First-principles data

Q: What does DFT (PBE) give for the (11-20) surface of wurtzite InSb (P63mc) (9.1 Å film) (remark: doubtful: it includes the strain energy of another functional's geometry)?
A: The surface energy γ is 0.28 J m⁻².

Q: What does DFT (LDA) give for the (100) surface of VCoCu (I4mm) (4.5 Å film) (remark: doubtful: it includes the strain energy of another functional's geometry)?
A: The surface energy γ is 3.17 J m⁻².

Task: estimate the PET-OMat-S (machine-learned potential) result for monoclinic Al5Ni(001) (P2/m) (6.5 Å slab).
Answer: surface energy γ 0.82 J m⁻²

Task: estimate the PET-OMat-S (machine-learned potential) result for fergusonite yttrium niobate(010) (16.4 Å slab).
Answer: surface energy γ 1.01 J m⁻²

Q: What does DFT (PBE) give for orthorhombic IrWO4(010) (Cmmm) (6.8 Å slab)?
A: The surface energy γ is 0.97 J m⁻².

Q: What does DFT (PBEsol) give for the (11-20) surface of Al2CS (R3m) (5.2 Å film) (remark: doubtful: it includes the strain energy of another functional's geometry)?
A: The surface energy γ is 1.44 J m⁻².

Task: estimate the rigid-ion Morse (force field) result for tetragonal germanium dioxide(100) (11.0 Å slab).
Answer: surface energy γ 2.10 J m⁻²

Q: What does DFT (PBE) give for zinc blende gallium antimonide(110) (6.5 Å slab) (remark: doubtful: it includes the strain energy of another functional's geometry)?
A: The surface energy γ is 0.49 J m⁻².

Q: What does PW91 give for rock salt lithium chloride(001) (12.9 Å slab) (remark: doubtful: it includes the strain energy of another functional's geometry)?
A: The surface energy γ is 0.13 J m⁻².

Q: What does SevenNet-0 (machine-learned potential) give for the (100) surface of Cu3Se2 (P-421m) (12.8 Å film)?
A: The surface energy γ is 0.78 J m⁻².

Q: What does rigid-ion Morse (force field) give for the (001) surface of karrooite (MgTi2O5) (Cmcm) (10.1 Å film)?
A: The surface energy γ is 1.41 J m⁻².

Q: What does DFT (PBE) give for the (101) surface of L10 PdZn (P4/mmm) (17.7 Å film)?
A: The surface energy γ is 1.16 J m⁻².

Q: What does PBE+D3(BJ) give for the (11-20) surface of rhombohedral Al4C3 (R-3m) (6.6 Å film) (remark: doubtful: it includes the strain energy of another functional's geometry)?
A: The surface energy γ is 2.27 J m⁻².

Task: estimate the DFT (r2SCAN) result for orthorhombic SnSeS(110) (Imma) (10.8 Å slab).
Answer: surface energy γ 0.33 J m⁻²

Q: What does DFT (LDA) give for a (110) slab of tetragonal HfSiO4 (hafnium silicate) (I41/amd) (7.0 Å slab) (remark: doubtful: it includes the strain energy of another functional's geometry)?
A: The surface energy γ is 1.78 J m⁻².

When ZrO2 (monoclinic, P21/c) is measured, the mean surface energy is 2.9 J/m² (surface enthalpy, hydrated surface, averaged over facets, calorimetry on nanoparticles).
Task: estimate the DFT (PBE) result for the (100) surface of monoclinic ZrO2 (P21/c) (15.2 Å film) (remark: doubtful: it includes the strain energy of another functional's geometry).
Answer: surface energy γ 1.44 J m⁻²

Q: What does rigid-ion Morse (force field) give for the (11-20) surface of MgZnO2 (R-3m) (6.0 Å film)?
A: The surface energy γ is 1.96 J m⁻².

Q: What does DFT (PBEsol) give for the (10-11) surface of Fe2Ni (P-3m1) (7.9 Å film)?
A: The surface energy γ is 2.43 J m⁻².

Task: estimate the SevenNet-l3i5 (machine-learned potential) result for orthorhombic TaZr(010) (Cmmm) (7.2 Å slab).
Answer: surface energy γ 1.08 J m⁻²

Q: What does PBEsol+D3 give for the (11-20) surface of Al2NP (P3m1) (5.2 Å film) (remark: doubtful: it includes the strain energy of another functional's geometry)?
A: The surface energy γ is 1.05 J m⁻².

Q: What does SevenNet-0 (machine-learned potential) give for monoclinic CoIrSi2(001) (P21) (13.9 Å slab)?
A: The surface energy γ is 0.65 J m⁻².

Task: estimate the DFT (PBE) result for the (010) surface of TiTaSi2 (Immm) (4.5 Å film).
Answer: surface energy γ 1.26 J m⁻²

Q: What does DFT (LDA) give for monoclinic Cu5Ni(100) (C2/m) (6.1 Å slab) (remark: doubtful: it includes the strain energy of another functional's geometry)?
A: The surface energy γ is 1.90 J m⁻².

Task: estimate the DFT (PBEsol) result for orthorhombic Nb2AsP(010) (Imm2) (5.1 Å slab) (remark: doubtful: it includes the strain energy of another functional's geometry).
Answer: surface energy γ 2.77 J m⁻²